{"formula": "α-cristobalite SiO₂(101) with OSiMe3 and OH coverages of 2.4 and 2.4 nm⁻²", "case": "surface Si atom (bonded to 3 O, and to O of the adsorbate; 3.8 Å below the adsorbate-free surface's top heavy atom) beside adsorbed atomic O, adsorbate coverage of 0.61 per nm²", "xc": "r2SCAN+rVV10", "remark": "one of several forms of this termination; at best metastable, as a reacted form is lower; a bond of the surface opens", "shortest Si-O bond distance [Å]": 1.60, "maximum bond distance r_max(Si–O) [Å]": 1.61, "length of the Si-O bond to the adsorbed species [Å]": 1.68}